Simulation summary

A slab model of the (001) surface of TiO2 (thickness of about 14 Å, with substitution of the outermost O by Se) was studied in SCAN, where its CBM depth below vacuum equals 5.1 eV.
wurtzite ZnO(10-10) surface (11.2 Å thin film) was studied in HSE06@PBE, where its CBM depth below vacuum equals 4.8 eV. As measured, the (10-10) surface of ZnO (P63mc) has an electron affinity of 4.6 eV (single crystal, (10-10) face, sputtered and annealed, extrapolated to time zero after annealing, ARUPS).
Ruddlesden-Popper Ba2SnO4(0 0 1) surface (19.9 Å thin film) was studied in r²SCAN+D3(BJ), where its CBM depth below vacuum equals 0.8 eV.
A sheet of 1T-PtS2 (P-3m1) (1 layer) was studied in GGA-PBE, where its CBM depth below vacuum equals 4.5 eV.
Na4IrO4(0 0 1) surface (I4/m, tetragonal) (9.5 Å thin film) was studied in r²SCAN (remark: doubtful), where its CBM depth below vacuum equals 3.2 eV.
Sc-site Mn (MnSc) in a sheet of ScBiSb2Se6 (1 of 4 replaced) was studied in HSE (remark: doubtful), where its CBM depth below vacuum equals 5.7 eV.
CuPt-ordered Ga0.5Al0.5As(11-20) surface (8.0 Å thin film) was studied in MS2, where its CBM depth below vacuum equals 4.2 eV.
NaBiF4(11-20) surface (R-3m, rhombohedral) (6.2 Å thin film) was studied in PBE0@PBE, where its CBM depth below vacuum equals 2.0 eV.
Within RPBE+D3, the (110) surface of 3C-SiC (F-43m) (10.9 Å film, hydrogen-capped) is found to have a CBM depth below vacuum of 3.2 eV.
A 2D sheet of molysite (FeCl3) (2 ML) was studied in optB88-vdW (remark: not the ground state), where its CBM depth below vacuum equals 7.0 eV.
rutile GeO2(1 0 0) surface (P42/mnm, tetragonal) (6.7 Å thin film) was studied in GGA-PBE, where its CBM depth below vacuum equals 6.2 eV.
Within TPSS, Ga2AlSb3(1 0 0) surface (Imm2, orthorhombic) (4.3 Å thin film) is found to have a CBM depth below vacuum of 3.7 eV.
A sheet of ZnCl2 (R-3m) (3 layers) was studied in rev-vdW-DF2, where its CBM depth below vacuum equals 3.8 eV.
The (100) surface of ZrO2 (P42/nmc) (9.0 Å film) was studied in revTPSS, where its CBM depth below vacuum equals 1.9 eV. Experimentally, ZrO2 (phase not stated) has an electron affinity of 2.5 eV.
A (10-10) film of ZnTe (about 11 Å thick) was studied in HSE, where its CBM depth below vacuum equals 3.1 eV.
Within GGA-PBE, a 2D sheet of Ga3SeS2 is found to have a CBM depth below vacuum of 3.8 eV.